Computed values

Task: estimate the r2SCAN meta-GGA result for an isolated Cu impurity in Co10GeB3 (Fm-3m, no. 225).
Answer: solution energy of Cu relative to its pure element 0.41 eV, enthalpy of solution of Cu at saturation 0.41 eV, change in crystal volume on incorporating a single copper impurity 1.2 Å³ and enthalpy of solution at saturation relative to that from the pure element 0.00 eV

Task: estimate the r2SCAN meta-GGA result for an isolated Cu impurity in AlTa4C3 MAX phase.
Answer: solution energy of Cu relative to its pure element 0.21 eV, enthalpy of solution of Cu at saturation 0.53 eV, change in crystal volume on incorporating a single copper impurity -2.1 Å³ and enthalpy of solution at saturation relative to that from the pure element 0.32 eV

Task: estimate the r2SCAN meta-GGA result for an isolated Cu impurity in cobalt tin boride Co21Sn2B6 (Fm-3m, no. 225).
Answer: solution energy of Cu relative to its pure element 0.11 eV, enthalpy of solution of Cu at saturation 0.11 eV, change in crystal volume on incorporating a single copper impurity -0.3 Å³ and enthalpy of solution at saturation relative to that from the pure element 0.00 eV

Task: estimate the r2SCAN meta-GGA result for an isolated Cu impurity in intermetallic Ru3Rh7 (C2/m, no. 12).
Answer: solution energy of Cu relative to its pure element -0.16 eV, enthalpy of solution of Cu at saturation -0.16 eV, change in crystal volume on incorporating a single copper impurity -1.4 Å³ and enthalpy of solution at saturation relative to that from the pure element 0.00 eV

Q: What does r2SCAN meta-GGA give for an isolated Cu impurity in manganese cobalt silicide Mn3Co8Si5 (Pm-3m, no. 221)?
A: The solution energy of Cu relative to its pure element is 0.59 eV, the enthalpy of solution of Cu at saturation is 0.59 eV, the change in crystal volume on incorporating a single copper impurity is 0.9 Å³ and the enthalpy of solution at saturation relative to that from the pure element is 0.00 eV.

Q: What does r2SCAN meta-GGA give for an isolated Cu impurity in Hf3SiC (Cmcm, no. 63)?
A: The solution energy of Cu relative to its pure element is 0.41 eV, the enthalpy of solution of Cu at saturation is 0.54 eV, the change in crystal volume on incorporating a single copper impurity is 0.7 Å³ and the enthalpy of solution at saturation relative to that from the pure element is 0.13 eV.

Task: estimate the r2SCAN meta-GGA result for an isolated Cu impurity in niobium silicide NbSi (Cmcm, no. 63).
Answer: solution energy of Cu relative to its pure element -0.03 eV, enthalpy of solution of Cu at saturation 0.25 eV, change in crystal volume on incorporating a single copper impurity -0.5 Å³ and enthalpy of solution at saturation relative to that from the pure element 0.28 eV

Task: estimate the r2SCAN meta-GGA result for an isolated Cu impurity in intermetallic RuIr7 (Fm-3m, no. 225).
Answer: solution energy of Cu relative to its pure element 0.13 eV, enthalpy of solution of Cu at saturation 0.13 eV, change in crystal volume on incorporating a single copper impurity -1.1 Å³ and enthalpy of solution at saturation relative to that from the pure element 0.00 eV